Simulation summary

PET-OMAD-S (machine-learned potential) run on As2In5Sb3 (R3m) finished: formation energy = -0.10 eV per atom
WC run on PbSe4SiZn (I-4) (remark: doubtful: it includes the strain energy of another functional's geometry) finished: formation energy = -0.38 eV per atom
SCAN run on C2TiVW (R3m) (remark: doubtful: it includes the strain energy of another functional's geometry) finished: formation energy = -0.51 eV per atom
DFT-PBEsol run on C2Nb3Ti (Cm) finished: formation energy = -0.60 eV per atom
DFT-PBEsol run on FeMnPdPt (P4mm) finished: formation energy = -0.09 eV per atom
DFT-PBEsol run on BaHfO6SrTi (F-43m) finished: formation energy = -3.38 eV per atom
LAK run on O4SiSn (P2) (remark: doubtful: it includes the strain energy of another functional's geometry) finished: formation energy = -2.32 eV per atom
DFT-PBEsol run on Cd3Se7SnZn3 (R3m) finished: formation energy = -0.51 eV per atom
PET-OMAD-S (machine-learned potential) run on N8Si3Zr3 (P-6) finished: formation energy = -1.21 eV per atom
PBE+U run on F6LiPdV (P-31c) finished: formation energy = -2.62 eV per atom
DFT-PBEsol run on Al4As3Sb (P-43m) finished: formation energy = -0.32 eV per atom
rSCAN run on GaAlSb2 (P3m1) (remark: doubtful: it includes the strain energy of another functional's geometry) finished: formation energy = -0.24 eV per atom
DFT-PBEsol run on Ga6N8ScY (C2/m) finished: formation energy = -0.52 eV per atom
DFT-PBE run on Ge2LiRb (Imm2) (remark: doubtful: it includes the strain energy of another functional's geometry) finished: formation energy = 0.11 eV per atom
DFT-r2SCAN run on O5SbTa (I4mm) finished: formation energy = -2.09 eV per atom
r²SCAN+D3(BJ) run on sodium metasilicate (Cmc21) (remark: doubtful: it includes the strain energy of another functional's geometry) finished: formation energy = -2.55 eV per atom [measured: formation enthalpy -1554.9 kJ/mol (298 K)]
vdW-DF-cx run on CHfN2Zr2 (P3m1) (remark: doubtful: it includes the strain energy of another functional's geometry) finished: formation energy = -1.85 eV per atom
TPSS run on Hf2KO6Sc (Amm2) (remark: doubtful: it includes the strain energy of another functional's geometry) finished: formation energy = -3.17 eV per atom
DFT-PBEsol run on As2GaSb (Pm) finished: formation energy = 0.02 eV per atom
r²SCAN+rVV10 run on YSc3InN5 (Cmcm) (remark: doubtful: it includes the strain energy of another functional's geometry) finished: formation energy = -1.73 eV per atom
DFT-PBEsol run on ilmenite-type zinc metasilicate finished: formation energy = -2.28 eV per atom [measured: ZnSiO3 (phase not stated): formation enthalpy -1263 kJ/mol, or -2.6171 eV/atom (298 K)]
DFT (LDA) run on Se5Sn4Zn (I4/mmm) finished: formation energy = -0.35 eV per atom
DFT-PBEsol run on BaLaFe2O6 (Fm-3m) (remark: doubtful: it includes the strain energy of another functional's geometry) finished: formation energy = -2.26 eV per atom
revTPSS run on AlIn2N6Sc3 (Cm) (remark: doubtful: it includes the strain energy of another functional's geometry) finished: formation energy = -1.06 eV per atom